Calculations on Pd2Zr (112) (I4/mmm) with r²SCAN+rVV10 yield a specific surface energy of 2.02 J m-2.

Calculations on Zn3MgTe4 (331) (P-43m) with r²SCAN+rVV10 yield a specific surface energy of 0.54 J m-2.

Calculations on LaBa4O5 (112) (I4/m) with DFT-r2SCAN yield a specific surface energy of 0.45 J m-2.

With DFT-r2SCAN, we obtain for GaPt2Mg2 (11-1) (C2/c) a specific surface energy of 1.22 J m-2.